Calculated properties

| Compound | Symmetry | Theory | Electron effective mass m* [m₀] |
|---|---|---|---|
| BiInSb2S6 | Cm | v2-sregTM | 0.35 |